Computed values

| compound | symmetry | functional | result |
|---|---|---|---|
| ordered Mg0.25Cd0.75S | I-42m | r2SCAN+rVV10 | heat of formation -1.00 eV/atom |
| Fe2TiAl | Fm-3m | r2SCAN, from the optical spectrum | Drude plasma frequency 2.98 eV |